[transition-state theory on r²SCAN+rVV10] amorphous HfO2 with 6.7 OH per 100 Å² of surface, (cyclopentadienyl)tris(dimethylamido)hafnium adsorbed on a full inhibitor layer of trimethoxy(phenyl)silane (bound by SiPh(OMe)3 + H* → SiC8H11O2* + CH4O; 2.5 per nm²), less one molecule per cell,, A = 1.19 nm², P = 10 Pa (remark: not checked against measurements; one patch of a glass that a learned potential made; the reference layer relaxed to a lower form; with estimated vibrations): common logarithm of the fraction of sites occupied by the intact molecule at equilibrium at 250 °C, disregarding reactions = -5.6
[transition-state theory on optB88-vdW//r²SCAN+rVV10] amorphous SiO2 with 4.1 OH per nm², carrying the product of O-H* + CoCp2 → O-Co(C5H5)* + CpH, H2 adsorbed, 1.45 nm² cell, gas at 10 Pa (remark: not checked against measurements; one patch of a glass that a learned potential made; the precursor's own reaction is doubtful; the slab has a lower form): common logarithm of the fraction of sites occupied by the intact molecule at equilibrium at 250 °C, disregarding reactions = -3.7
[r²SCAN+rVV10] (110)-oriented W with a (2×1) superstructure of O in threefold hollows (one O per two surface W atoms), reaction Ru(EtCp)2 → C14H17Ru* + H* (by C-H scission, on the surface's metal atoms; Ru(EtCp)2 = bis(ethylcyclopentadienyl)ruthenium) at a full inhibitor layer of (dimethylamino)trimethylsilane (bound by SiMe3(NMe2) → SiC3H9* + C2H6N*; 1.2 per nm²), 1.70 nm² periodic slab model: transition-state C–H distance (reacting atoms) = 1.49 Å, transition-state H–W distance (reacting atoms) = 1.85 Å, transition-state C–W distance (reacting atoms) = 2.32 Å
[HSE06-D3(BJ)//r²SCAN+rVV10] wurtzite CoO(0001) with 5.7 bridging OH per nm² (a model of cobalt's native oxide), reaction O-H* + RuCpEt(CO)2 → O-RuEt(CO)2* + CpH (RuCpEt(CO)2 = dicarbonyl(cyclopentadienyl)(ethyl)ruthenium), 1.40 nm² cell (remark: not checked against measurements): reaction energy from the separated reactants to the adsorbed products = 0.43 eV, energy of the separated products relative to the separated reactants = 0.57 eV, reaction energy for desorption of the gaseous product = 0.14 eV
[optB88-vdW//r²SCAN+rVV10] amorphous Al2O3 with 7.2 OH per nm², carrying the product of O-H* + MoCp2H2 → O-MoH2(C5H5)* + CpH, H2 adsorbed, 1.11 nm² periodic slab model (remark: not checked against measurements; one patch of a glass that a learned potential made; the slab has a lower form): energy of molecular adsorption, with negative values meaning bound = -0.13 eV
[transition-state theory on rev-vdW-DF2//r²SCAN+rVV10] bare Co(0001), reaction Ru(tmm)(CO)3 → Ru(tmm)(CO)2* + CO* (Ru(tmm)(CO)3 = tricarbonyl(trimethylenemethane)ruthenium) at a full inhibitor layer of butanal (bound by butanal → C4H7O* + ½ H2; 6.1 per nm²), less one molecule per cell,, 1.47 nm² cell, gas at 10 Pa (remark: not checked against measurements; from a constrained structure, not a true saddle; the inhibitors move aside, over an unknown barrier; the reference layer relaxed to a lower form; the top may be a constrained point on the way into the layer; with estimated vibrations): lg(k/s⁻¹) for the reaction starting from the adsorbed state, 250 °C = -14.7
[transition-state theory on optB88-vdW//r²SCAN+rVV10] clean Ru(0001) surface, tetrakis(dimethylamido)hafnium adsorbed on a full inhibitor layer of 1-octanethiol (bound by OctSH → C8H17S* + ½ H2; 5.7 per nm²), A = 1.57 nm², P = 10 Pa (remark: not checked against measurements; with estimated vibrations): common logarithm of the fraction of sites occupied by the intact molecule at equilibrium at 250 °C, disregarding reactions = -9.3
[transition-state theory on optB88-vdW//r²SCAN+rVV10] bare W-terminated WC(0001), reaction Ru(tmm)(CO)3 → C7H5O3Ru* + H* (by C-H scission; Ru(tmm)(CO)3 = tricarbonyl(trimethylenemethane)ruthenium), A = 0.88 nm², P = 10 Pa (remark: r2SCAN+rVV10 missed its lab check on sticking probabilities; the adsorbed molecule has a nearly broken bond; with estimated vibrations): Arrhenius activation energy of the reaction from the adsorbed state at 250 °C = 0.51 eV, lg(k/s⁻¹) for the reaction starting from the adsorbed state, 250 °C = 8.7
[transition-state theory on optB88-vdW//r²SCAN+rVV10] uncovered cubic TaN(100) in a distorted form, reaction Ta(NMe2)5 → Ta(NMe2)4* + NMe2* (Ta(NMe2)5 = pentakis(dimethylamido)tantalum) at a full inhibitor layer of aniline (bound by aniline → C6H6N* + ½ H2; 3.9 per nm²), less one molecule per cell,, A = 1.54 nm², P = 10 Pa (remark: not checked against measurements; a product has no bond to the surface, and might desorb; from a constrained structure, not a true saddle; its electronic state is in doubt; the ideal slab's distortion is peculiar to this cell; with estimated vibrations): log10 of the reverse rate constant in s⁻¹ at 250 °C = -2.7
[r²SCAN+rVV10] TiN(111) with a full layer of O in the places of the next N, and H on one O in three, carrying the product of O-H* + WCl5 → O-WCl4* + HCl, reaction WCl4* + H2 → WHCl3* + HCl, 0.93 nm² periodic slab model (remark: not checked against measurements; the precursor's own reaction is doubtful): reaction energy from the separated reactants to the adsorbed products = 0.87 eV, energy of the separated products relative to the separated reactants = 1.24 eV, reaction energy for desorption of the gaseous product = 0.37 eV
[transition-state theory on r²SCAN+rVV10] amorphous MoO3 with 4.1 OH per nm² (a model of molybdenum's native oxide), reaction O-H* + Ru(EtCp)2 → O-Ru(EtCp)* + EtCpH (Ru(EtCp)2 = bis(ethylcyclopentadienyl)ruthenium) at a full inhibitor layer of 3-hexyne (bound by hexyne + H* → C6H11*; 2.7 per nm²), less one molecule per cell,, 1.46 nm² cell, gas at 10 Pa (remark: not checked against measurements; an unconfirmed saddle; one patch of a glass that a learned potential made; with estimated vibrations): log10 of the frequency factor for reaction of the adsorbed molecule in s⁻¹ at 250 °C = 13.2, lg(k/s⁻¹) for the reaction starting from the adsorbed state, 250 °C = -6.7
[r²SCAN+rVV10] hydroxylated (-111) surface of monoclinic ZrO2, with 4.5 bridging OH groups per nm², reaction O-H* + Ru(C6H6)(chd) → O-Ru(C6H6)(chd·H)* (Ru(C6H6)(chd) = (benzene)(1,3-cyclohexadiene)ruthenium), 1.33 nm² periodic slab model (remark: not checked against measurements): reaction energy from the separated reactants to the adsorbed products = -0.06 eV
[r²SCAN+rVV10] bare Cu(110), reaction Ru(tmm)(CO)3 → Ru(CO)3* + tmm* (Ru(tmm)(CO)3 = tricarbonyl(trimethylenemethane)ruthenium) at a full inhibitor layer of (dimethylamino)trimethylsilane (bound by SiMe3(NMe2) → SiC5H14N* + ½ H2; 1.9 per nm²), 1.08 nm² cell (remark: a surface atom is drawn up, over an unknown barrier; the inhibitors move aside, over an unknown barrier): atoms-in-molecules (AIM) charge of the reacting Ru atom at the transition state = 0.49 e
[transition-state theory on HSE06-D3(BJ)//r²SCAN+rVV10] hydroxylated hexagonal La2O3(0001), with 10.0 OH per nm², tricarbonyl(trimethylenemethane)ruthenium adsorbed on a full inhibitor layer of butanethiol (bound by BuSH + OH* → C4H9S* + H2O; 5.8 per nm²), less one molecule per cell,, 1.20 nm² cell (remark: not checked against measurements; the slab has a lower form; the surface has many forms, and lower ones may exist; with estimated vibrations): Arrhenius parameter E_a of molecular desorption at 250 °C = 0.52 eV, log10 k_des (k_des in s⁻¹) for desorption of the intact molecule at 150 °C = 11.4, log10 k_des (k_des in s⁻¹) for desorption of the intact molecule at 250 °C = 12.6
[optB88-vdW//r²SCAN+rVV10] amorphous Si3N4 with 4.3 NH2 and 4.3 NH per nm², carrying the product of N-H* + MoCp2H2 → N-MoH2(C5H5)* + CpH, reaction MoH2(C5H5)* + H2 → MoH3(C5H5)* + H* (with that H on an atom that held the fragment), 1.16 nm² periodic slab model (remark: not checked against measurements; its edge-sharing tetrahedra may be unusually reactive; one patch of a glass that a learned potential made; the slab has a lower form): ΔE‡ relative to the separated reactants = 0.63 eV, reaction energy from the separated reactants to the adsorbed products = -0.01 eV
[transition-state theory on optB88-vdW//r²SCAN+rVV10] (110)-oriented Mo with a (2×1) superstructure of O in threefold hollows (one O per two surface Mo atoms), MoCl5 adsorbed on a full inhibitor layer of (dimethylamino)trimethylsilane (bound by SiMe3(NMe2) → SiC3H9* + C2H6N*; 1.1 per nm²), less one molecule per cell,, A = 1.82 nm², P = 10 Pa (remark: not checked against measurements; with estimated vibrations): common logarithm of the fraction of sites occupied by the intact molecule at equilibrium at 400 °C, disregarding reactions = 0.0
[rev-vdW-DF2//r²SCAN+rVV10] clean Ir(111) surface, reaction MoO2Cl2 → MoO2Cl* + Cl* at a full inhibitor layer of (dimethylamino)trimethylsilane (bound by SiMe3(NMe2) → SiC5H14N* + ½ H2; 1.9 per nm²), 1.59 nm² periodic slab model (remark: not checked against measurements; the inhibitors move aside, over an unknown barrier): reaction energy from the separated reactants to the adsorbed products = -1.09 eV
[transition-state theory on rev-vdW-DF2//r²SCAN+rVV10] AlN(0001), with NH2 on three in four of the top Al atoms and NH3 on the rest, carrying the product of N-H* + Ru(EtCp)(NC4H4) → N-Ru(EtCp)* + pyrrole, reaction Ru(EtCp)* + H2 → RuH* + EtCpH, A = 1.00 nm², P = 10 Pa (remark: not checked against measurements; a higher saddle may lie on the way; the polar slab has an unscreened field; the precursor's own reaction is doubtful; the product can fall back, so it assumes a further step that takes 1 s; with estimated vibrations): log10 of the net rate per site in s⁻¹ at 150 °C, ignoring competing reactions = -24.7, log10 of the net rate per site in s⁻¹ at 250 °C, ignoring competing reactions = -22.0, log10 of the net rate per site in s⁻¹ at 350 °C, ignoring competing reactions = -17.8, log10 of the net rate per site in s⁻¹ at 450 °C, ignoring competing reactions = -14.4
[transition-state theory on r²SCAN+rVV10 (no better than guessing on published processes)] bare Mo(110) versus hydroxylated wurtzite ZnO(0001), with 5.6 bridging OH per nm², initial uptake of MoO2Cl2 with no inhibitor, under 10 Pa of precursor (remark: this method missed its lab check on sticking probabilities; first steps on ideal surfaces, not a film's selectivity; this approach missed its lab check on selectivity; uptake on Mo(110) may be too high; uptake on ZnO may be too high): log10[uptake rate on Mo(110) / uptake rate on ZnO] at 250 °C = 0.0, log10[uptake rate on Mo(110) / uptake rate on ZnO] at 400 °C = 0.0, log10[uptake rate on Mo(110) / uptake rate on ZnO] at 550 °C = 0.0
[transition-state theory on rev-vdW-DF2//r²SCAN+rVV10] Si0.5Ge0.5(100)-(2×1) slab with one H adsorbed on each atom of the surface dimers, reaction Ge-H* + Ru(tmm)(CO)3 → Ge-Ru(CO)3(tmm·H)* (Ru(tmm)(CO)3 = tricarbonyl(trimethylenemethane)ruthenium), A = 1.22 nm², P = 10 Pa (remark: this method missed its lab check on sticking probabilities; a higher saddle may lie on the way; an unconfirmed saddle; from a constrained structure, not a true saddle; one random arrangement of the alloy): log10 of the net rate per site in s⁻¹ at 150 °C, ignoring competing reactions = -11.9, log10 of the net rate per site in s⁻¹ at 250 °C, ignoring competing reactions = -9.6, log10 of the net rate per site in s⁻¹ at 350 °C, ignoring competing reactions = -8.0, log10 of the net rate per site in s⁻¹ at 450 °C, ignoring competing reactions = -8.0
[r²SCAN+rVV10] clean Pt(111) surface, tricarbonyl(trimethylenemethane)ruthenium adsorbed on a full inhibitor layer of butanal (bound by butanal → C4H7O* + ½ H2; 5.4 per nm²), 1.67 nm² periodic slab model (remark: the reference layer relaxed to a lower form): closest approach of the molecule's C to any inhibitor H atom = 2.70 Å, Ru height of the precursor above the pristine layer's top heavy atom = 3.2 Å, net Bader charge of the adsorbed molecule = -0.01 e
[transition-state theory on optB88-vdW//r²SCAN+rVV10] bare NiAl(110), reaction Hf(MeCp)2Me(OMe) → Hf(MeCp)2(OMe)* + Me* (Hf(MeCp)2Me(OMe) = methoxo(methyl)bis(methylcyclopentadienyl)hafnium), 0.92 nm² cell, gas at 10 Pa (remark: r2SCAN+rVV10 missed its lab check on sticking probabilities; with estimated vibrations): lg(k/s⁻¹) for the reaction starting from the adsorbed state, 250 °C = -0.2
[transition-state theory on optB88-vdW//r²SCAN+rVV10] hydroxylated rutile SnO2(110), with 4.7 terminal OH and 4.7 bridging OH per nm², reaction Ru(tmm)(CO)3 → Ru(tmm)(CO)2* + CO (Ru(tmm)(CO)3 = tricarbonyl(trimethylenemethane)ruthenium), A = 1.29 nm², P = 10 Pa (remark: not checked against measurements; sensitive to the slab's thickness; with estimated vibrations): k_B T² d ln k_des/dT for the gaseous product at 250 °C = 0.23 eV, log10 of the first-order rate constant for desorption of the gaseous product in s⁻¹ at 250 °C = 11.0